DFT results

We ran r2SCAN+rVV10 on amorphous La–Te–O (10.9 at.% La, 24.3 at.% Te and 64.9 at.% O) (remark: a learned potential made the glass) and found that its mean Born charge of La is 4.35 e, its mean Born charge of O is -2.15 e and its mean Born charge of Te is 3.79 e.
When amorphous Ta–Ti–Si–La–O (13.8 at.% Ta, 9.4 at.% Ti, 6.6 at.% Si, 1.6 at.% La and 68.7 at.% O) is calculated with r2SCAN+rVV10 (remark: a learned potential made the glass), the mean Born charge of La is 4.55 e, the mean Born charge of O is -2.35 e, the mean Born charge of Si is 3.96 e, the mean Born charge of Ta is 6.06 e and the mean Born charge of Ti is 4.76 e.
We ran r2SCAN+rVV10 on amorphous Si–Al–Hf–O–N (13.5 at.% Si, 13.2 at.% Al, 10.9 at.% Hf, 49.9 at.% O and 12.5 at.% N) (remark: a learned potential made the glass) and found that its mean Born charge of Al is 2.86 e, its mean Born charge of Hf is 4.52 e, its mean Born charge of N is -2.38 e, its mean Born charge of O is -2.04 e and its mean Born charge of Si is 3.31 e.
When amorphous Hf80Ta15La5 oxide is calculated with r2SCAN+rVV10 (remark: a learned potential made the glass), the mean Born charge of Hf is 5.02 e, the mean Born charge of La is 4.40 e, the mean Born charge of O is -2.50 e and the mean Born charge of Ta is 5.89 e.
When amorphous Al39Hf37Nb24 oxide is calculated with r2SCAN+rVV10 (remark: a learned potential made the glass), the mean Born charge of Al is 3.10 e, the mean Born charge of Hf is 5.03 e, the mean Born charge of Nb is 5.51 e and the mean Born charge of O is -2.29 e.
When amorphous In47Ga37Zn16 oxide is calculated with r2SCAN+rVV10 (remark: a learned potential made the glass), the mean Born charge of Ga is 2.92 e, the mean Born charge of In is 3.25 e, the mean Born charge of O is -2.07 e and the mean Born charge of Zn is 2.12 e.
When amorphous AsS₃ is calculated with r2SCAN+rVV10 (remark: a learned potential made the glass), the mean Born charge of As is 1.70 e and the mean Born charge of S is -0.57 e.
When amorphous Y–Sc–Zr–Hf–O (24.4 at.% Y, 8.1 at.% Sc, 3.5 at.% Zr, 2.7 at.% Hf and 61.2 at.% O) is calculated with r2SCAN+rVV10 (remark: a learned potential made the glass), the mean Born charge of Hf is 4.68 e, the mean Born charge of O is -2.46 e, the mean Born charge of Sc is 3.60 e, the mean Born charge of Y is 3.75 e and the mean Born charge of Zr is 4.76 e.
We ran r2SCAN+rVV10 on amorphous GeSiTeSe (atomic ratio Ge:Si:Te:Se = 27:5:21:47) (remark: a learned potential made the glass) and found that its mean Born charge of Ge is 2.25 e, its mean Born charge of Se is -1.41 e, its mean Born charge of Si is 2.39 e and its mean Born charge of Te is -0.42 e.
When amorphous Zn70Zr30 oxide is calculated with r2SCAN+rVV10 (remark: a learned potential made the glass), the mean Born charge of O is -2.32 e, the mean Born charge of Zn is 2.16 e and the mean Born charge of Zr is 5.04 e.
We ran r2SCAN+rVV10 on amorphous Ge35S50Te15 (remark: a learned potential made the glass) and found that its mean Born charge of Ge is 2.43 e, its mean Born charge of S is -1.54 e and its mean Born charge of Te is -0.43 e.
When amorphous Si–Sr–Al–O–N (30.6 at.% Si, 10.5 at.% Sr, 2.6 at.% Al, 18 at.% O and 38.3 at.% N) is calculated with r2SCAN+rVV10 (remark: a learned potential made the glass), the mean Born charge of Al is 2.58 e, the mean Born charge of N is -2.35 e, the mean Born charge of O is -2.01 e, the mean Born charge of Si is 3.04 e and the mean Born charge of Sr is 2.48 e.
We ran r2SCAN+rVV10 on amorphous Si–Al–O–N (27.9 at.% Si, 8.8 at.% Al, 51.9 at.% O and 11.4 at.% N) (remark: a learned potential made the glass) and found that its mean Born charge of Al is 2.71 e, its mean Born charge of N is -2.02 e, its mean Born charge of O is -1.72 e and its mean Born charge of Si is 3.18 e.
When amorphous GeSbTeS (atomic ratio Ge:Sb:Te:S = 24:8:18:50) is calculated with r2SCAN+rVV10 (remark: a learned potential made the glass), the mean Born charge of Ge is 2.61 e, the mean Born charge of S is -1.57 e, the mean Born charge of Sb is 2.66 e and the mean Born charge of Te is -0.26 e.
When amorphous Si–Al–Ca–O–N (25.8 at.% Si, 9.9 at.% Al, 7.3 at.% Ca, 23.4 at.% O and 33.6 at.% N) is calculated with r2SCAN+rVV10 (remark: a learned potential made the glass), the mean Born charge of Al is 2.75 e, the mean Born charge of Ca is 2.45 e, the mean Born charge of N is -2.32 e, the mean Born charge of O is -1.98 e and the mean Born charge of Si is 3.08 e.
We ran r2SCAN+rVV10 on amorphous Al–Y–Sr–O (25.5 at.% Al, 10.3 at.% Y, 5.3 at.% Sr and 58.9 at.% O) (remark: a learned potential made the glass) and found that its mean Born charge of Al is 2.65 e, its mean Born charge of O is -1.99 e, its mean Born charge of Sr is 2.46 e and its mean Born charge of Y is 3.56 e.